Calculated properties

When BaSrGe<sub>4</sub>Sb<sub>4</sub> (P2/m) is calculated with r2SCAN+rVV10, the lowest optical phonon at the zone centre (negative if imaginary) is 40.31 cm⁻¹.